Simulation summary

Task: estimate the r2SCAN+rVV10 result for Lu2Bi2Hf3S12 (C2/m).
Answer: volume per atom 25 Å³/atom